Task: estimate the ωB97X-D3(BJ) result for the gas-phase ligand exchange Ir(Me-amd)(CO)2 + Zn(C2H5)2 → Ir(C2H5)(CO)2 + Zn(Me-amd)(C2H5) (Me-amd: N,N'-dimethylacetamidinate).
Answer: change in entropy from reactants to products at 298 K and 1 bar -6.8 J/(mol K) and ΔZPVE from reactants to products -3.5 kJ mol⁻¹

Task: estimate the r²SCAN ΔSCF on r²SCAN+rVV10 geometries result for a Cl atom (bonded to Si, and to Ta of the surface; one of 3 alike) of intact adsorbed SiHCl3 on clean, distorted cubic TaN(100) surface (adsorbed at an areal density of 0.65/nm²) (remark: its lab check passed, but had no case like this; the thin slab distorts; the surface is metastable, as it has a lower form; partly dissociated, with a bond stretched by over 18%; the slab is probably too thin, so it may be 0.4 eV off; at best metastable, as a reacted form is lower).
Answer: Cl 2p3/2 core-level binding energy relative to EF (calibrated against one experimental peak) 199.35 eV

Q: What does HSE06//r²SCAN+rVV10 give for the reaction O(surface) + 1/2 S2(g) → S(surface) + 1/2 O2(g) on initially bare α-Al2O3(1-102), after replacing 8.2 O per nm² by S (in-plane supercell area: 1.22 nm2) (remark: not checked against measurements; a rebuilt layer, which a real surface needn't reach)?
A: The avg. reaction energy, zero to current coverage is 2.30 eV.

Task: estimate the r²SCAN-D4//ωB97X-D3(BJ) result for the gas-phase dissociative electron attachment e⁻ + BMe3(NHMe2) → BMe2(NHMe2)⁻ (as loosely held pieces) + CH3 (remark: not checked against measurements).
Answer: thermochemical threshold at 0 K 4.50 eV

Q: What does HSE06 hybrid DFT give for F on O's site next to interstitial F in monoclinic ZrO2 (P21/c) (charge +1, spin 1/2, on the O site with 3 Zr at a mean 2.09 Å, about C1 symmetry, nucleus: Zr with 7 O at 2.06 to 2.27 Å, 2.16 Å from the atom with the most spin)?
A: The quadrupole interaction constant eQV_zz/h for zirconium-91 is 18.1 MHz, the η_EFG is 0.50, the Voronoi spin population of the atom is -0.015 electrons, the integrated s spin density inside the atomic PAW sphere is -0.002 electrons, the integrated p spin density inside the atomic PAW sphere is -0.001 electrons and the d-orbital spin population in the atom's PAW sphere is -0.012 electrons.

Q: What does r2SCAN meta-GGA give for the Σ3 (110) twist grain boundary in fcc Au?
A: The closest Au-Au approach is 2.74 Å.

Task: estimate the LDA on r²SCAN+rVV10 geometries result for a shorted capacitor of polar (Pca21) Hf0.5Zr0.5O2 (111) between Pt(111) electrodes (6 cation planes thick, ordered alloy, fcc Pt strained to fit the film, abrupt single-domain model, polarization counted from cubic fluorite, with 1/2 O added and 1/2 H added for each outermost cation at its top interface, polarized away from the top interface) (remark: not checked against measurements; an electrode reconstructed).
Answer: out-of-plane internal field E_int in the film (positive if parallel to the polarization) -3.4 MV/cm

Q: What does r²SCAN+rVV10 give for OH adsorbed on amorphous Ta2O5 with 4.7 OH per nm² (not dissociated, surface concentration 0.79E14 cm-2) (remark: one small patch, and a learned potential made the glass; the surface is metastable, as it has a lower form; at best metastable, as a reacted form is lower in r2SCAN+rVV10)?
A: The surface distortion energy is 3.41 eV, the adsorbate preparation energy is 0.01 eV, the E_int between the deformed adsorbate and surface is -4.69 eV, the E_ads,nl (nonlocal dispersion part of the adsorption energy) is -0.06 eV, the ZPE change on adsorption is 0.14 eV and the maximum adsorbate vibrational wavenumber (harmonic approximation) is 3854 cm-1.